Calculated properties

rev-vdW-DF2 run on SiCl3 adsorbed on Mo(110) (remark: some starts fell apart, so it may be short-lived) finished: shortest Cl–Mo bond length between adsorbate and surface = 2.58 Å, shortest Si–Mo bond length between adsorbate and surface = 2.44 Å, longest Cl-Si bond length in the adsorbate = 2.23 Å